Simulation summary

HSE06 on r²SCAN geometries gives S_P substitutional defect at a 90° Shockley partial with In core in InP in F-43m, No. 216 (Burgers vector 1/6⟨112⟩, line along ⟨110⟩, glide plane (111), core structure: glide set, with the double-period reconstruction, one defect per 16.7 Å of line) (remark: the same calculation in r2SCAN missed its lab check in Si; includes the potential of a charged line, which depends on the cell) a dislocation binding energy for a Fermi level 0.82 eV above the valence band maximum, positive if attractive of 0.55 eV and a dislocation binding energy for a Fermi level 1.35 eV above the valence band maximum, positive if attractive of 0.54 eV. HSE06 on r²SCAN geometries predicts that P_B substitutional defect at a 90° Shockley partial with As core in BAs in F-43m, No. 216 (Burgers vector 1/6⟨112⟩, line along ⟨110⟩, glide plane (111), core structure: glide set, with the double-period reconstruction, one defect per 13.5 Å of line) (remark: the same calculation in r2SCAN missed its lab check in Si; the core shifts or is rebuilt, so it depends on the defects' spacing; includes the potential of a charged line, which depends on the cell; an electronic state is unsure) has a dislocation binding energy for a Fermi level 0.13 eV above the valence band maximum, positive if attractive of 0.06 eV and a dislocation binding energy for a Fermi level 0.89 eV above the valence band maximum, positive if attractive of 2.85 eV. r2SCAN gives Ni interstitial at the Ga-core Lomer dislocation in GaAs in F-43m, No. 216 (Burgers vector 1/2⟨110⟩, line along ⟨110⟩, glide plane (001), core structure: 5/7 ring, one defect per 16.0 Å of line) (remark: this method missed its lab check in Si; may be much too strong, as the cell's other dislocations add to the shear; includes the potential of a charged line, which depends on the cell; the crystal between the cell's cores is strongly sheared) a defect–dislocation binding energy for q = +1, positive for attraction of 0.80 eV. r2SCAN gives interstitial Ga at the 30° Shockley partial in Si in Fd-3m (Burgers vector 1/6⟨112⟩, line along ⟨110⟩, glide plane (111), core structure: glide set, with its core atoms paired along the line, one defect per 15.4 Å of line) (remark: this method missed its lab check) a defect–dislocation binding energy for q = +1, positive for attraction of 1.44 eV. HSE06 on r²SCAN geometries predicts that F interstitial at the C-core 90° basal Shockley partial dislocation in SiC in P63mc, No. 186 (4H polytype, Burgers vector 1/3⟨1-100⟩, line along ⟨11-20⟩, glide plane (0001), core structure: glide set, with the double-period reconstruction, one defect per 12.3 Å of line) (remark: the same calculation in r2SCAN missed its lab check in Si) has a dislocation binding energy with the Fermi level at the middle of the band gap, positive if attractive, defect charge -1 in the bulk and 0 at the dislocation core of 2.05 eV, a defect–dislocation binding energy for q = +1, positive for attraction of 2.76 eV and a defect–dislocation binding energy for q = -1, positive for attraction of 1.70 eV. HSE06 on r²SCAN geometries gives a vacant N site at the perfect screw dislocation of basal type in GaN in P63mc, No. 186 (Burgers vector 1/3⟨11-20⟩, line along ⟨11-20⟩, core structure: shuffle set, in the middle of a six-membered ring, one defect per 12.7 Å of line) (remark: the same calculation in r2SCAN missed its lab check in Si; the core shifts or is rebuilt, so it depends on the defects' spacing) a dislocation binding energy for a Fermi level 0.16 eV above the valence band maximum, positive if attractive of 2.19 eV and a dislocation binding energy for a Fermi level 2.98 eV above the valence band maximum, positive if attractive of 2.72 eV.